Relaxed structures from a DFT study of interstitial O near the interface of Al2O3 on Al0.25Ga0.75N(0001)

They can include metastable forms and reference structures, such as a clean host or a free molecule. Learned potentials proposed many of the starting structures, and made any amorphous part.

A periodic cell (Al142Ga112H8N150O159, charge -2), relaxed in HSE06:
571
Lattice="11.037 11.47 0 -11.92 11.47 0 -0.3357 -0.4538 23.5157" pbc="T T T"
N -8.436 12.351 0.022
N 3.038 12.359 0.025
N -0.529 4.785 0.091
N -3.641 5.492 0.076
N 0.792 10.099 0.077
N 5.126 14.649 0.054
N -6.357 14.656 0.066
N 2.082 15.472 0.126
N -0.975 16.266 0.128
N -4.085 16.964 0.082
N 0.351 21.556 0.065
N 0.345 1.668 0.209
N 2.51 3.96 0.18
N 4.721 6.298 0.244
N -4.562 8.6 0.192
N 6.91 8.589 0.193
N 3.931 9.33 0.245
N -0.092 13.156 0.214
N -3.198 13.877 0.183
N 8.273 13.862 0.159
N 4.267 17.763 0.21
N 1.729 7.076 0.293
N -1.446 7.842 0.339
N -7.534 9.33 0.258
N -2.38 10.933 0.346
N 9.097 10.91 0.328
N -5.393 11.641 0.332
N 6.082 11.632 0.322
N 1.289 18.553 0.289
N -1.89 19.31 0.338
Ga -1.006 3.006 0.74
Al -6.759 12.935 0.734
Al 4.721 12.928 0.727
Ga -9.751 13.629 0.747
Ga 1.736 13.65 0.727
Ga -4.587 15.194 0.696
Ga 6.902 15.186 0.685
Ga 4.301 4.476 0.77
Ga 1.213 5.246 0.802
Ga -1.901 5.99 0.793
Ga -4.939 6.766 0.779
Al 3.483 7.572 0.847
Ga 0.354 8.351 0.845
Ga -8.92 10.622 0.757
Ga 2.558 10.622 0.755
Ga -0.531 11.34 0.813
Ga -1.447 14.479 0.766
Ga 3.874 15.937 0.769
Ga 0.775 16.726 0.808
Ga -2.362 17.467 0.814
Ga -5.393 18.231 0.789
Al 3.043 19.046 0.849
Ga -0.981 22.801 0.802
Ga -2.815 9.097 0.901
Ga 8.649 9.087 0.902
Al -5.818 9.841 0.865
Al 5.648 9.831 0.852
Al -3.648 12.197 0.896
Al 7.83 12.184 0.879
Ga -0.096 19.821 0.854
N -0.971 2.968 2.703
N 4.305 4.492 2.742
N -4.962 6.801 2.737
N 3.39 7.566 2.741
N 5.65 9.892 2.746
N -8.936 10.667 2.724
N 2.544 10.673 2.724
N -6.76 12.864 2.684
N 4.722 12.866 2.676
N -9.779 13.628 2.722
N 1.705 13.644 2.706
N -1.409 14.444 2.719
N -4.532 15.199 2.701
N 6.949 15.196 2.689
N 3.868 15.964 2.731
N 2.952 19.032 2.738
N 1.228 5.303 2.764
N -1.872 6.011 2.757
N 6.519 6.801 2.752
N 0.386 8.31 2.794
N -2.761 9.093 2.82
N 8.716 9.09 2.821
N -5.826 9.893 2.753
N -0.538 11.375 2.758
N 10.937 11.367 2.75
N -3.689 12.157 2.774
N 7.791 12.152 2.761
N 0.793 16.776 2.763
N -2.315 17.484 2.772
N -0.055 19.777 2.797
Ga 2.538 3.974 3.341
Ga 4.744 6.285 3.35
Ga -7.617 9.368 3.348
Ga 3.859 9.368 3.345
Al -5.428 11.656 3.343
Al 6.052 11.653 3.334
Al -8.486 12.398 3.345
Al 2.995 12.403 3.335
Ga 8.287 13.946 3.347
Ga -6.294 14.667 3.323
Ga 5.191 14.665 3.318
Ga 2.103 15.449 3.346
Ga 0.353 1.695 3.355
Ga -0.536 4.745 3.377
Ga -3.65 5.503 3.35
Al 1.674 7.045 3.371
Ga -1.415 7.804 3.373
Ga -4.531 8.58 3.404
Ga 6.942 8.581 3.406
Ga 0.803 10.116 3.394
Ga -2.322 10.892 3.393
Ga 9.154 10.889 3.391
Ga -0.081 13.17 3.358
Ga -3.193 13.951 3.357
Ga -0.975 16.221 3.384
Ga -4.097 16.975 3.363
Ga 4.308 17.756 3.352
Al 1.236 18.517 3.376
Ga -1.86 19.277 3.382
Ga 0.359 21.587 3.397
N -5.403 11.65 5.244
N 6.077 11.651 5.238
N 0.307 1.721 5.315
N -2.699 2.477 5.31
N 2.538 3.977 5.297
N -0.556 4.706 5.338
N -3.67 5.546 5.307
N -6.684 6.318 5.312
N 4.79 6.317 5.313
N 1.661 7.038 5.272
N -1.447 7.839 5.327
N -7.642 9.389 5.301
N 3.837 9.391 5.298
N -10.656 10.129 5.345
N 0.823 10.131 5.341
N -2.308 10.842 5.346
N 9.169 10.841 5.346
N -8.52 12.367 5.262
N 2.961 12.372 5.254
N -0.13 13.197 5.316
N -3.139 13.95 5.317
N -6.28 14.685 5.285
N 5.202 14.688 5.279
N 2.102 15.452 5.3
N -0.993 16.182 5.344
N -4.111 17.016 5.318
N 1.223 18.509 5.276
N -1.886 19.31 5.335
N -4.493 8.564 5.355
N 6.985 8.566 5.359
Ga 2.091 2.197 5.947
Al -0.978 2.959 5.945
Ga -4.063 3.737 5.915
Ga 4.311 4.509 5.89
Ga 1.219 5.256 5.946
Ga -1.875 6.027 5.917
Al -4.946 6.808 5.909
Al 6.526 6.808 5.908
Ga -8.049 7.585 5.917
Ga 3.425 7.585 5.911
Ga 0.344 8.329 5.931
Al -2.745 9.086 5.926
Al 8.732 9.088 5.928
Ga -5.848 9.869 5.914
Ga 5.628 9.872 5.912
Al -8.93 10.633 5.926
Al 2.549 10.636 5.92
Ga -3.637 12.153 5.922
Ga 7.841 12.153 5.923
Ga -6.749 12.901 5.902
Ga 4.733 12.903 5.897
Ga 1.656 13.667 5.943
Al -1.418 14.433 5.944
Ga -4.51 15.205 5.917
Ga 3.879 15.981 5.891
Ga -2.318 17.499 5.922
Ga -0.095 19.799 5.936
Ga -0.092 -0.078 5.963
Ga -0.532 11.392 5.959
Ga 0.781 16.728 5.951
N 4.265 4.5 7.832
N -4.937 6.811 7.797
N 6.535 6.81 7.795
N -2.724 9.102 7.82
N 8.757 9.102 7.824
N -8.91 10.611 7.826
N 2.571 10.616 7.819
N 4.722 12.923 7.848
N 3.834 15.974 7.832
N -0.055 -0.047 7.92
N 2.056 2.238 7.926
N -0.979 2.906 7.853
N -4.036 3.705 7.868
N 1.251 5.234 7.916
N -1.858 6.014 7.855
N -8.04 7.627 7.87
N 3.435 7.631 7.863
N 0.348 8.323 7.877
N -5.89 9.878 7.861
N 5.586 9.883 7.859
N -0.497 11.429 7.915
N -3.635 12.181 7.879
N 7.844 12.18 7.883
N -6.763 12.917 7.852
N 1.622 13.708 7.919
N -1.42 14.385 7.853
N -4.482 15.173 7.868
N 0.814 16.703 7.927
N -2.3 17.486 7.862
N -0.089 19.787 7.885
Ga -6.709 6.306 8.418
Ga 4.757 6.303 8.411
Ga -4.51 8.621 8.443
Ga 6.963 8.623 8.431
Ga -6.295 14.709 8.433
Ga 5.193 14.711 8.438
Al 0.33 1.696 8.548
Al -2.724 2.454 8.461
Al 2.565 3.985 8.491
Ga -0.566 4.722 8.504
Ga -3.628 5.528 8.474
Ga 1.68 7.059 8.503
Ga -1.42 7.794 8.503
Al -7.617 9.384 8.471
Al 3.858 9.385 8.468
Ga -10.667 10.098 8.535
Ga 0.813 10.101 8.529
Ga -2.283 10.888 8.492
Ga 9.197 10.89 8.498
Ga -5.418 11.665 8.498
Ga 6.06 11.668 8.502
Ga -8.531 12.4 8.512
Ga 2.958 12.4 8.506
Al -0.108 13.173 8.532
Al -3.169 13.923 8.455
Al 2.137 15.449 8.479
Ga -1.009 16.195 8.505
Ga -4.078 16.996 8.465
Ga 1.246 18.529 8.511
Ga -1.859 19.266 8.502
N -2.695 2.473 10.343
N -6.689 6.29 10.336
N 4.775 6.282 10.328
N -3.136 13.945 10.336
N 2.646 4.007 10.403
N -3.653 5.539 10.421
N -1.416 7.759 10.441
N -4.529 8.705 10.376
N 6.944 8.704 10.362
N -7.616 9.422 10.367
N 3.859 9.426 10.364
N -2.259 10.889 10.434
N 9.221 10.883 10.442
N -6.313 14.739 10.363
N 5.172 14.748 10.371
N 2.222 15.464 10.39
N -4.103 17.007 10.412
N -1.85 19.23 10.447
N 0.305 1.684 10.497
N -0.598 4.696 10.455
N 1.701 7.05 10.461
N -10.621 10.045 10.496
N 0.859 10.063 10.486
N -5.454 11.679 10.455
N 6.021 11.683 10.464
N -8.564 12.372 10.477
N 2.932 12.378 10.472
N -0.13 13.18 10.475
N -1.036 16.178 10.475
N 1.268 18.505 10.485
Ga -4.063 3.721 10.921
Ga 1.226 5.237 10.938
Ga -4.514 15.185 10.911
Ga 0.801 16.677 10.897
Al 4.391 4.563 10.981
Ga -4.949 6.872 10.977
Ga 6.508 6.869 10.95
Ga -7.963 7.605 10.98
Ga 3.497 7.604 10.971
Ga -2.715 9.11 11.012
Ga 8.752 9.107 10.995
Al -5.873 9.913 10.989
Al 5.6 9.911 10.984
Ga -6.8 12.981 11.014
Ga 4.686 12.996 11.032
Al -1.46 14.414 11.044
Al 3.958 16.043 10.983
Ga 2.078 2.258 11.083
Al -1.012 2.943 11.056
Ga 0.342 8.266 11.135
Al -8.922 10.609 11.109
Al 2.559 10.618 11.11
Ga -0.492 11.32 11.143
Ga -3.632 12.161 11.05
Ga 7.847 12.162 11.051
Ga 1.65 13.714 11.061
Ga -0.094 19.729 11.144
Ga -1.913 6.002 11.19
Ga -11.972 11.288 11.181
Ga -2.378 17.483 11.172
H -3.597 12.177 12.589
H 7.884 12.17 12.589
O 0.995 5.131 12.729
O -4.804 7.353 12.739
O 6.638 7.358 12.704
O -6.121 9.911 12.729
O 5.362 9.901 12.727
O -4.573 14.815 12.735
O -7.131 16.206 12.734
O 4.324 16.25 12.741
O 0.721 16.46 12.724
O -7.546 7.484 12.774
O 3.928 7.482 12.756
O -2.362 8.981 12.829
O -7.181 13.453 12.822
O 4.297 13.53 12.844
O 6.896 14.831 12.752
O -2.828 20.417 12.809
O -1.084 2.987 12.873
O -8.877 10.776 12.905
O 2.628 10.841 12.901
O -0.22 10.859 12.946
O -1.515 14.46 12.867
O 1.879 2.513 12.983
O -2.417 6.077 13.022
O 0.221 7.973 13
O 1.439 13.907 12.983
O -2.905 17.573 13.006
O -0.192 19.334 13.038
O -0.665 22.17 12.976
Al -3.229 7.638 13.586
Al -6.215 14.805 13.615
Al 5.262 14.873 13.629
Al -3.741 19.115 13.555
Al -2.713 2.844 13.743
Al 0.477 3.69 13.722
Al -6.093 8.296 13.707
Al 5.354 8.281 13.694
Al 0.068 15.034 13.679
Al 4.052 6.022 13.77
Al -7.298 10.73 13.832
Al 4.187 10.705 13.823
Al -3.168 14.318 13.764
Al 3.588 17.516 13.807
Al 0.411 17.842 13.79
Al -0.794 9.325 13.88
Al -1.332 20.647 13.943
Al 0.778 6.523 13.974
Al -8.609 13.622 13.967
Al 2.894 13.685 13.985
Al -10.337 11.126 14.196
Al 1.157 11.298 14.177
O 2.49 5.977 14.525
O -3.214 12.739 14.616
O 8.228 12.735 14.604
O -0.798 16.835 14.599
O 1.994 17.659 14.641
O -0.337 5.199 14.664
O 6.996 8.554 14.747
O -4.49 8.568 14.769
O -6.37 11.871 14.819
O 5.081 11.867 14.809
O -7.692 14.905 14.818
O 3.704 15.063 14.839
Al -2.579 17.172 14.798
Al -2.107 5.653 14.86
O -6.326 6.774 14.916
O 5.167 6.786 14.87
O -7.207 9.303 14.865
O 4.259 9.292 14.87
O -1.995 7.522 15.015
O -8.825 12.148 14.987
O 2.633 12.245 15.008
O -0.028 12.391 15.016
O -2.304 19.063 14.981
O 0.418 0.731 15.065
O -2.508 3.923 15.067
O 0.742 9.83 15.065
O -1.96 10.204 15.094
O 9.473 10.171 15.094
O -5.169 14.365 15.066
O 6.21 14.371 15.099
O -2.866 15.423 15.061
O 0.314 21.081 15.12
Al 9.701 11.891 15.245
Al -1.738 11.933 15.266
O 0.864 3.246 15.424
Al -4.857 12.536 15.432
Al 6.589 12.546 15.43
O 0.445 14.874 15.413
O -4.372 17.315 15.547
O 0.702 7.302 15.587
O -3.936 5.824 15.671
Al -3.416 9.53 15.837
Al 8.013 9.534 15.839
Al -4.929 7.249 16.036
Al 6.519 7.231 16.01
Al -3.995 4.104 16.221
Al 2.213 6.404 16.218
Al -4.399 15.599 16.196
Al -0.543 16.238 16.336
Al -0.036 4.625 16.405
O -4.163 11.006 16.403
O 7.263 10.997 16.393
Al -7.406 12.243 16.36
Al 4.062 12.224 16.355
Al 1.937 17.833 16.413
Al 0.932 8.829 16.504
Al -7.511 15.329 16.529
Al 0.527 1.845 16.557
Al -7.427 9.038 16.555
Al 4.049 9.019 16.574
Al 0.122 13.438 16.551
Al 3.915 15.34 16.592
O -8.939 8.109 16.731
O -1.211 1.208 16.782
O -1.571 5.654 16.828
O 2.615 8.053 16.843
O -1.59 12.765 16.793
O -2.153 17.172 16.836
O 0.315 17.651 16.849
Al 0.555 20.563 16.78
Al -1.841 7.434 16.922
Al -2.259 18.947 16.899
O 3.464 5.248 17.005
O -3.489 8.192 17.016
O -5.75 12.79 17.026
O 5.712 12.787 17.033
O -3.909 19.642 16.977
O 3.392 13.748 17.133
O -6.163 7.946 17.231
O 5.355 7.961 17.233
O -8.084 13.758 17.164
O -5.944 15.836 17.239
O 1.154 5.488 17.336
O -0.718 8.772 17.29
O -7.517 10.666 17.299
O 3.961 10.665 17.298
O 5.481 15.851 17.268
O 2.831 16.595 17.297
O -1.106 20.245 17.311
O -0.27 3.291 17.578
O -0.629 14.903 17.557
O -2.974 3.687 17.686
O -3.4 15.183 17.673
Al -4.736 11.747 17.922
Al 6.714 11.726 17.925
Al -1.869 2.337 17.964
O -10.461 12.73 17.983
O 1.098 12.832 17.984
Al -2.298 13.863 17.957
O 1.514 9.773 18.332
O -9.911 9.789 18.372
Al -2.358 5.201 18.581
Al 2.556 5.298 18.603
Al -2.855 16.722 18.569
O 8.027 12.544 18.662
O -3.428 12.581 18.654
Al 2.796 13.7 18.795
O -1.771 6.992 18.852
Al 4.994 7.527 18.935
Al -1.122 9.339 18.91
Al -8.537 13.756 18.887
O -2.193 18.604 18.883
Al -6.408 7.586 18.951
Al 1.111 11.37 19.037
Al -1.66 20.643 18.993
O 2.138 3.608 19.141
O -5.556 10.69 19.078
O 5.896 10.681 19.088
Al -10.415 11.37 19.104
Al -6.103 16.046 19.057
Al 5.446 16.003 19.078
O 4.508 5.872 19.243
O 8.66 9.982 19.222
Al -7.385 10.576 19.213
Al 4.077 10.558 19.213
O -0.624 11.026 19.15
O 1.658 15.074 19.227
O -1.09 22.348 19.231
Al 0.301 3.283 19.337
O -7.732 8.734 19.277
O 3.734 8.743 19.306
O -2.754 10.035 19.253
Al -0.169 14.856 19.344
Al 2.488 16.694 19.251
O 4.208 17.393 19.319
O 1.619 6.638 19.423
O 1.24 18.032 19.364
O -0.942 2.008 19.513
Al 1.903 8.414 19.495
O -8.512 12.004 19.471
O 2.95 11.993 19.46
O -1.383 13.576 19.498
O 4.324 14.663 19.549
O -1.285 16.329 19.505
Al 1.505 19.836 19.536
O -0.814 4.773 19.573
O -3.947 5.088 19.595
Al 9.381 11.821 19.579
Al -2.076 11.902 19.593
O -7.038 14.593 19.57
O -4.422 16.595 19.573
Al -0.212 6.583 19.728
Al 7.078 9.545 19.707
Al -4.34 9.593 19.716
Al -0.629 18.048 19.714
O -4.982 8.013 19.815
O 6.434 7.964 19.811
O 0.034 8.472 19.977
O -0.321 19.89 19.978
O -10.329 11.113 21.021
O 1.118 11.14 21.016
O 0.557 3.432 21.222
O -7.492 10.533 21.195
O 3.969 10.544 21.204
O 6.249 13.462 21.239
O 0.096 15.015 21.228
O 2.596 16.513 21.186
O 2.006 8.623 21.337
O -2.631 12.015 21.317
O 8.807 11.968 21.302
O -5.214 13.462 21.298
O 2.947 5.053 21.422
O -9.43 8.583 21.356
O -8.524 13.67 21.424
O 2.945 13.668 21.441
Al -6.699 14.339 21.433
Al 4.762 14.318 21.417
O 5.341 16.143 21.433
O -6.155 16.17 21.43
O -2.56 3.744 21.489
Al -3.892 5.034 21.514
O -0.691 6.282 21.475
O 7.208 9.636 21.484
O -4.252 9.679 21.494
Al -8.739 11.849 21.541
Al 2.715 11.84 21.545
O -3.002 15.244 21.488
Al -4.361 16.515 21.502
O -1.119 17.756 21.475
Al -0.878 4.433 21.646
O -3.475 6.84 21.62
O 4.788 7.547 21.621
O -6.659 7.559 21.607
Al 0.447 9.534 21.626
O -3.922 18.304 21.615
O -1.918 20.652 21.632
Al 0.023 20.983 21.624
O -1.476 9.211 21.695
Al -1.344 15.938 21.725
Al 2.23 3.555 21.804
Al -4.859 7.996 21.757
Al 6.582 7.964 21.752
Al -3.594 13.519 21.805
Al 7.871 13.493 21.773
Al 1.79 15.027 21.753
Al 4.399 5.803 21.858
Al -7.809 8.926 21.903
Al 3.637 8.917 21.874
Al 4.024 17.282 21.855
Al -1.863 7.465 22.025
Al -2.749 10.403 22.039
Al 8.709 10.366 22.021
Al -2.316 18.922 22.026
H 0.02 1.205 22.705
H -0.434 12.678 22.71
H 1.392 6.618 22.787
H -5.698 11.176 22.823
H 5.767 11.159 22.813
H 0.925 18.124 22.786
